Task: estimate the HSE06 on r²SCAN geometries result for a Ga atom (bonded to 4 O; 2.39 Å from the defect) at interstitial H (charge +1; as a hydroxyl; nearest metals Ga at 2.3 Å, Ga at 2.4 Å, Zn at 2.5 Å, Zn at 2.6 Å and Ga at 3.1 Å) in non-crystalline In–Ga–Zn oxide with [In]:[Ga]:[Zn] = 1:4:1 (remark: such values missed their lab check; a learned potential made the glass).
Answer: ⁷¹Ga QCC (C_Q) -7.8 MHz